{"formula": "PaRu₂In", "sg": "Fm3̄m", "xc": "r²SCAN", "formation enthalpy [eV per atom]": -0.43}
{"formula": "Ga5AlP4Sb2", "sg": "P3m1", "xc": "HSE", "remark": "doubtful: it includes the strain energy of another functional's geometry", "formation enthalpy [eV per atom]": -0.36}